crystal, case, functional, remark, O K-edge σ_abs at peak 1 of 2 [Mb], cross section at the 2nd of 2 maxima in the O K-edge NEXAFS [Mb]
amorphous InGaZnO₄, "O atom (of a hydroxyl; neighbours Ga at 1.89 Å (which has 5 O), In at 2.08 Å (5 O); H at 1.013 Å; 1.01 Å from the defect) at interstitial H (charge +1; as a hydroxyl; nearest metals Ga at 2.5 Å, In at 2.6 Å, In at 2.7 Å, In at 2.9 Å and Ga at 2.9 Å), spectrum broadened by 1 eV, photon energies calibrated using the experimental ZnO peak", r2SCAN with half a core hole, not checked against measurements; a learned potential made the glass; includes a lasting rearrangement of the glass, 0.91, 1.26